crystal & functional & remark & result \\
\hline
Pm-3m MgAu(111) on P63/mmc BN(0001) & r2SCAN+rVV10 with HSE06 band edges & this method failed a lab check: a barrier's change between two metals on one substrate & φBn 2.62 eV; φBp 2.90 eV \\
Im-3m W(110) on I41/amd HfSiO4(101) & r2SCAN+rVV10 & - & d_min (film–substrate) 2.22 Å; interfacial dipole energy 1.98 eV \\
interface of ZnSe with AlP on GaAs₀.₃₄P₀.₆₆(110) & HSE06 + SOC & - & valence band lineup (ZnSe measured from AlP) 0.153 eV; calculated energy gap of ZnSe 2.33 eV; calculated energy gap of AlP 2.21 eV \\
Fm-3m SrF2(110) on Pnma CsPbBr3(010) & r2SCAN+rVV10 & - & ideal work of separation 0.481 J/m2; d_min (film–substrate) 2.49 Å; interfacial dipole energy -1.65 eV \\
tetragonal GeO₂(100)/HgCdTe₂(100) [zincblende (110)] & r2SCAN+rVV10 & - & ideal work of separation 0.329 J/m2; d_min (film–substrate) 2.50 Å; interfacial dipole energy 0.685 eV \\
Ti3P-type Ta₃Si & DFT (r2SCAN) & - & total magnetic moment per atom 0.00 μB/atom \\
Pnma Ru4Si3(001) on P63mc AlN(11-20), fit 2 & r2SCAN+rVV10 with HSE06 band edges & this method failed a lab check: a barrier's change between two metals on one substrate & φBn 3.01 eV; φBp 2.63 eV \\
W(110) on BeAl2O4(100) (olivine structure) & r2SCAN+rVV10 & - & interfacial separation 2.10 Å \\
Ti5Si3 on InP(001) & DFT (r2SCAN) & - & specific interfacial energy 0.0866 J/m2 \\
interface of GaAs₁₋ₓSbₓ (x = 0.5) with AlAs on In₀.₄₈Ga₀.₅₂As(001) & HSE06 + SOC & - & conduction band lineup (AlAs measured from GaAs₀.₅Sb₀.₅) 0.0632 eV; valence band lineup (GaAs₀.₅Sb₀.₅ measured from AlAs) 0.851 eV; calculated energy gap of GaAs₀.₅Sb₀.₅ 0.764 eV; calculated energy gap of AlAs 1.68 eV \\
W(110) on MgWO4(010) (wolframite structure) & r2SCAN+rVV10 with HSE06 band edges & - & φBn 0.537 eV \\
P63/mmc WS2(0001) on Pnma CuSbS2(001) & r2SCAN+rVV10 & - & ideal work of separation 0.293 J/m2; d_min (film–substrate) 3.38 Å; interfacial dipole energy 0.121 eV \\
SiO₂(101) (P4₁2₁2)/hexagonal CdSe(10-10), lattice match 2 & r2SCAN+rVV10 & - & ideal work of separation 1.03 J/m2; d_min (film–substrate) 1.83 Å; interfacial dipole energy 1.28 eV \\
interface of β-Ga₂O₃ with β-AlGaO₃ on β-Al₀.₅Ga₁.₅O₃(010) & a dielectric-dependent hybrid + SOC & this method failed a lab check: barrier for holes & valence band lineup (β-Ga₂O₃ measured from β-AlGaO₃) -9.52e-05 eV \\
KMgF₃(100)/NaMgAs(001) & r2SCAN+rVV10 & - & ideal work of separation 0.464 J/m2; d_min (film–substrate) 2.29 Å; interfacial dipole energy -0.263 eV \\
Fd-3m Si(110) on P21/c Ba2TiO4(10-1) & r2SCAN+rVV10 & - & ideal work of separation 1.72 J/m2; d_min (film–substrate) 1.70 Å; interfacial dipole energy 2.76 eV \\